First-principles data

Compound & Symmetry & Method & Remark & net spin moment [μ_B/atom] \\
\hline
Tl$_3$PbRu$_4$O$_{14}$ & R$\bar{3}$m & r2SCAN & the magnetic order is undecided & 0.0 \\
Ba$_2$BiInSe$_5$ & Pnma & r2SCAN+rVV10 & - & 0.0 \\
BaLaCu$_4$ & P6/mmm & r2SCAN & - & 0.0 \\
Lu$_6$Sc$_5$AlO$_{18}$ & Cm & r2SCAN0 & - & 0.0 \\
Rb$_2$Ti$_3$InBi$_4$ & R$\bar{3}$m & PBEsol & the magnetic order is undecided & 0.0 \\
Sr3Ge2Sb4 & P21/c & r2SCAN & - & 0.0 \\
ferroelectric tin thiohypodiphosphate & - & r2SCAN+rVV10 & - & 0.0 \\
Mg$_3$NiTi$_4$O$_{12}$ & R$\bar{3}$ & r2SCAN & the magnetic order is undecided & 0.1 \\
CdAl$_2$SiP$_4$ & Pmn2$_1$ & r2SCAN & - & 0.0 \\
GaSiTe & R$\bar{3}$m & r2SCAN+rVV10 & - & 0.0 \\
CuBi & Pmma & optB86b-vdW & - & 0.0 \\
La$_3$SbHO$_2$Cl & P4/nmm & r2SCAN+rVV10 & - & 0.0 \\